{"formula": "monoclinic vanadium ditelluride", "sg": "C2/m", "xc": "r2SCAN+D3(BJ)", "remark": "doubtful", "formation energy [eV per atom]": -0.44}
{"formula": "ordered Sn0.5Ge0.5Se2", "sg": "P2/m", "case": "2D form, 1-layer-thick film", "xc": "r2SCAN+D3(BJ)", "formation energy [eV per atom]": -0.21}
{"formula": "VSn2", "sg": "P6422", "xc": "r2SCAN", "remark": "doubtful", "formation energy [eV per atom]": 0.16}
{"formula": "BaSiGe", "sg": "P213", "xc": "LDA", "remark": "doubtful: it includes the strain energy of another functional's geometry", "formation energy [eV per atom]": -0.49}
{"formula": "Rb2Mg2BiAs", "sg": "Imma", "xc": "HSE06", "formation energy [eV per atom]": -0.65}
{"formula": "ordered AlAs0.4Sb0.6", "sg": "R3m", "xc": "LDA", "remark": "doubtful: it includes the strain energy of another functional's geometry", "formation energy [eV per atom]": -0.28}
{"formula": "BaRh2In", "sg": "R-3m", "xc": "vdW-DF-C09", "remark": "doubtful: it includes the strain energy of another functional's geometry", "formation energy [eV per atom]": -0.26}
{"formula": "YRh2Ga2", "sg": "P4/nmm", "xc": "LDA", "remark": "doubtful: it includes the strain energy of another functional's geometry", "formation energy [eV per atom]": -0.78}
{"formula": "KRbSn2SO2", "sg": "C2/m", "xc": "SCAN", "remark": "doubtful: it includes the strain energy of another functional's geometry", "formation energy [eV per atom]": -1.33}
{"formula": "ordered Mg0.75Cd0.25IrRhAl", "sg": "P-43m", "xc": "PET-OMat-S (machine-learned potential)", "formation energy [eV per atom]": -0.66}
{"formula": "Ta3Ag", "sg": "Pm-3n", "xc": "PBEsol", "formation energy [eV per atom]": 0.22}
{"formula": "CdHg2Se2Te", "sg": "Cmc2_1", "xc": "SOGGA", "remark": "doubtful: it includes the strain energy of another functional's geometry", "formation energy [eV per atom]": -0.24}
{"formula": "LaInZnTeSe2", "sg": "Pm", "xc": "HSE06", "formation energy [eV per atom]": -1.16}
{"formula": "Ba4CaMg3Ge4", "sg": "Pm", "xc": "HSE06", "formation energy [eV per atom]": -0.57}
{"formula": "Ra2PbTeO6", "sg": "Fm-3m", "xc": "MS-B86bl", "remark": "doubtful: it includes the strain energy of another functional's geometry", "formation energy [eV per atom]": -1.76}
{"formula": "Ca4BiTe2I", "sg": "I4/mmm", "xc": "PBEsol", "formation energy [eV per atom]": -1.45}